Simulation summary

cubic cobalt hexafluorozirconate, (100) facet by DFT (r2SCAN) (remark: may be polar) -> surface energy γ 1.1 J m-2
C12TeF10 (bis(pentafluorophenyl) telluride) (P21, no. 4), (010) facet by r2SCAN+D4 -> surface energy γ 0.1 J m-2